DFT results

According to DFT-PBEsol, the (100) facet of RbKMgH4 (I4mm) (8.1 Å thick film) has an ionization potential of 3.47 eV.
At the HSE06+D3 level, a sheet of CdPSe2S (C2/m) (1-layer-thick film) shows an ionization potential of 6.40 eV.
According to DFT (LDA), the (010) facet of Cs2BeO2 (C2/m) (11.7 Å thick film) has an ionization potential of 3.23 eV.
At the vdW-DF3-opt1 level, the (100) facet of Rb2NiSb2 (Cmcm) (14.7 Å thick film) shows an ionization potential of 2.88 eV.
At the TM level, the (100) surface of Ge2Si3 (C2/c) (8.7 Å film, hydrogen-capped) shows an ionization potential of 5.04 eV.
At the DFT-HSE06 level, the (11-20) surface of ZnHfN2 (R-3m) (8.3 Å film) shows an ionization potential of 4.72 eV.
At the DFT-PBEsol level, the (11-20) facet of Y2ScN3 (P-3m1) (10.0 Å thick film) shows an ionization potential of 3.01 eV.
At the DFT-r2SCAN level, the (001) surface of rock-salt KBr (Fm-3m) (9.8 Å film) shows an ionization potential of 6.25 eV. When KBr (Fm-3m) is measured, the ionisation energy is 8.37 eV (photoelectric threshold).
According to HSE06+D3, a sheet of PtS2Cl2 (C2/m) (2L) has an ionization potential of 7.40 eV.
At the HLE17 level, the (010) facet of NaC (disodium acetylide) (Immm) (10.8 Å thick film) shows an ionization potential of 6.35 eV.
According to SOGGA, the (001) facet of NaCdSbS3 (C2/c) (16.5 Å thick film) has an ionization potential of 4.58 eV.
At the r2SCAN+D3(BJ)-ATM level, the (010) facet of Ba5Bi2O2 (C2/m) (8.3 Å thick film) shows an ionization potential of 2.33 eV.
At the HSE12s level, the (11-20) facet of Pd2TeSe6 (P-31m) (6.7 Å thick film) shows an ionization potential of 5.45 eV.
At the DFT-PBEsol level, the (001) facet of Mg2SiO4 (dimagnesium silicate) (Fddd) (8.1 Å thick film) shows an ionization potential of 6.78 eV.
According to DFT-HSE06, the (010) facet of PbHfO3 (lead hafnium oxide) (P21/m) (8.6 Å thick film) has an ionization potential of 5.86 eV.
At the DFT-PBEsol level, the (010) facet of Tl5BiSe4 (C2/m) (8.6 Å thick film) shows an ionization potential of 4.66 eV.
At the r2SCAN+rVV10 level, a sheet of TlHCl2 (P21/m) (2L) shows an ionization potential of 7.03 eV.
At the DFT-PBEsol level, the (001) surface of NaHF2 (Pnnm) (5.2 Å film) shows an ionization potential of 7.77 eV.
According to DFT-r2SCAN, the (110) surface of Rb2PdF3Br (Amm2) (3.6 Å film) (remark: doubtful: the cells may differ in a second way, such as a distortion that only some of them made, so their differences needn't come from the stated change) has an ionization potential of 5.31 eV.
At the HSE12s level, the (100) surface of RbSr2TaO5 (Immm) (8.0 Å film) shows an ionization potential of 4.66 eV.
At the DFT-HSE06 level, the (010) facet of GeS2 (germanium disulphide) (Fdd2) (20.7 Å thick film) shows an ionization potential of 6.98 eV.
According to HSE12s, the (111) surface of Tl2PtCl6 (Fm-3m) (11.2 Å film) has an ionization potential of 7.79 eV.
At the MS-B86bl level, the (001) surface of GdRuO4 (P21/c) (10.8 Å film) (remark: not the ground state; doubtful) shows an ionization potential of 4.47 eV.
According to N12, a sheet of In2HfSe3 (P21/m) (1-layer-thick film) has an ionization potential of 3.84 eV.